[r²SCAN+rVV10] β-Si3N4(0001) with 6.0 NH2 and 6.0 NH per nm², surface N atom (bonded to 2 H and Si, and to Al of the adsorbate; donating an H bond to N; level with the adsorbate-free surface's top heavy atom) beside intact adsorbed AlHMe2, coverage 0.67 per nm²: length of the shortest nitrogen–hydrogen bond = 1.02 Å, d_max(N–H) = 1.03 Å, nitrogen–silicon bond length = 1.79 Å, N–Al bond length to the adsorbate = 2.01 Å, H···acceptor distance of the hydrogen bond donated to N = 1.98 Å
[r²SCAN+rVV10] AlN(10-10), with one NH2 on each top Al and one H on each top N, surface N atom (bonded to 3 H and Al; donating an H bond to F, donating an H bond to N; 0.1 Å above the adsorbate-free surface's top heavy atom) beside the adsorbed product of the step N-H* + WF6 → N-WF5* + HF, coverage 1.08 per nm² (remark: the product may have lower forms): length of the shortest nitrogen–hydrogen bond = 1.02 Å, d_max(N–H) = 1.06 Å, nitrogen–aluminum bond length = 1.93 Å, H···acceptor distance of the hydrogen bond donated to F = 1.82 Å, H···acceptor distance of the hydrogen bond donated to N = 1.80 Å